First-principles data

With DFT (r2SCAN), we obtain for GaAlTa6 in Amm2, no. 38 (1 + 1 superlattice) a mean bond length at the Ga site for 12-fold coordination of 2.914 Å.